LDA gives Pb substituting for Mg in MgZr2In [P4/mmm] (1 in 8) (remark: doubtful: it includes the strain energy of another functional's geometry) an energy of substitution of -0.29 eV.
HSE06 gives an In$_\text{Al}^{×}$ center in Al2 Ga3 In1 P6 [No. 5] (relative to the pure elements, supercell of 36 atoms) (remark: doubtful: it includes the strain energy of another functional's geometry) a formation energy of 0.97 eV.
HSE06 predicts that a Pd$_\text{In}$ center in rock salt InN (12.5% Pd substitution) (remark: doubtful: a missing or small moment may come from starting with too little spin, or none) has a theoretical ε(lowest unoccupied) − ε(highest occupied) of 0.000 eV.
LDA predicts that a V$_\text{Se}^{×}$ center in Cs2 S2 Se1 [No. 36] (relative to the pure elements, supercell of 40 atoms) (remark: doubtful: it includes the strain energy of another functional's geometry) has a formation energy of 0.94 eV.
r²SCAN gives Au substituting for Al in AlB2 [P6/mmm] (1 in 24) a cell parameter a of 3.003 angstrom, a unit-cell parameter c of 3.287 angstrom, an avg. dopant–NN distance (12 neighbors) of 2.472 angstrom and a per-atom volume change ΔV/V$_0$ of 1.216 %.
rev-vdW-DF2 predicts that a neutral Ga vacancy (site 3 of 7) in InGa7TeSe7 [P1] (32-atom cell, from the pure elements) has a formation energy of 2.27 eV.
r²SCAN predicts that a V$_\text{Ga}^{×}$ center (5-fold site) in Cu6 Ga5 Sc3 [No. 12] (28-atom simulation cell) has a density of states within about 0.4 eV of the Fermi energy of 0.480 states/eV per atom.
PBEsol+DMFT gives Co1 Pt3 [No. 187] a maximum dynamically screened moment of a d shell in the paramagnetic state of 1.631 Bohr magnetons and a maximum short-time (τ = 0) d-shell moment of 1.926 Bohr magnetons.
HSE03 gives In1 Ni10 Sn5 [No. 71] a density of states within about 0.4 eV of the Fermi energy of 0.394 states/eV per atom.
r²SCAN gives Au1 Mg1 O6 Se2 [No. 2] a density of states within about 0.4 eV of the Fermi energy of 0.198 states/eV per atom.
HSE06 predicts that the As4 Ga2 In3 Sb1(0 1 0) surface [No. 8] (t$_{film}$ = 6.4 Å) has a conduction band minimum below the vacuum level of 4.38 eV.
PBEsol predicts that a V$_\text{Mg}^{×}$ center in As2 Cu1 Mg2 O8 [No. 2] (relative to the pure elements, supercell of 26 atoms) has a formation energy of 7.80 eV.
PBEsol gives a V$_\text{N}^{×}$ center (next to 1 Cr, 4 Mo and 1 Nb) in Cr2 Mo1 N2 Nb1 [No. 99] (24-atom simulation cell) a density of states within about 0.4 eV of the Fermi energy of 0.497 states/eV per atom.
AM05 gives a V$_\text{Hf}^{×}$ center (site 1 of 3) in Hf3 N5 Nb1 Ti1 [No. 160] (40-atom simulation cell) a density of states within about 0.4 eV of the Fermi energy of 0.316 states/eV per atom.
r²SCAN predicts that a Bi$_\text{Si}$ center (next to 6 Ni, 1 Ru and 6 Si) in Ni3 Ru1 Si4 [No. 146] (substituted fraction x = 1/16) has an energy of substitution of 3.67 eV.
PBEsol predicts that a Zr$_\text{i}^{×}$ center in Hf3 S4 Se4 Zr1 [No. 10] (relative to the pure elements, supercell of 24 atoms) (remark: doubtful: it includes the strain energy of another functional's geometry) has a formation energy of -1.85 eV.